amorphous indium gallium zinc oxide with an atomic ratio of In:Ga:Zn = 1:3:6, Zn atom (neighbours O at 1.85, 1.88 and 1.92 Å; nearest metal Zn at 2.89 Å; 4.51 Å from the defect) at an O vacancy (charge +1; the missing O was bonded to 2 Ga and 1 Zn; nearest metals Ga at 1.7 Å, Ga at 1.7 Å, Zn at 2.0 Å, Zn at 3.1 Å and Zn at 3.5 Å); LAK on r2SCAN geometries (remark: not checked against measurements; a learned potential made the glass; the isotropic part lacks core polarization; this form is never the stable one in HSE06); isotropic ⁶⁷Zn hyperfine coupling constant 14.9 MHz; principal value of A(⁶⁷Zn) with the smallest magnitude 14.1 MHz; ⁶⁷Zn hyperfine principal value (intermediate in magnitude) 14.6 MHz; largest-magnitude principal value of the ⁶⁷Zn hyperfine tensor 16.2 MHz
aqueous complex formation ([Sn(H₂O)₅]^2+ + C₆H₄N₃^- = [Sn(C₆H₅N₃)(OH)(H₂O)₂]^+ + 2 H₂O), ligand, in any protonation state: benzotriazole; PBE0-D3(BJ)/SMD//B3LYP-D4 with 12 explicit outer waters (remark: the same calculation in ωB97M-V/SMD missed its lab check; the method's mean absolute error on like measurements is 2.2 log units); log10 of the stability constant at 25 °C 2.2
diamond cubic silicon in Fd-3m, cubic, C-Sb pair (Cᵢ–Sb(Si)), Cs-symmetric defect, net charge +1; PBEsol at r2SCAN's lattice; C–Si separation averaged over 2 neighbours of the defect's carbon atom (64-site supercell, single-k-point sampling) 1.763 angstrom
gaseous W(CO)5(NH3)⁺, cation of: amminepentacarbonyltungsten; ωB97M-V//ωB97X-D3(BJ); ground state multiplicity M 2